{"compound": "P63/mmc V2AlC(0001) on I4/mmm MoSi2(110)", "method": "r²SCAN+rVV10", "work of separation [J/m²]": 4.98, "shortest distance across [Å]": 2.40, "contact potential [eV]": 0.654}
{"compound": "cubic zirconium nitride (100)/monoclinic lutetium niobate (010)", "method": "r²SCAN+rVV10", "remark": "this method failed a lab check: work of separation", "work of separation [J/m²]": 1.19}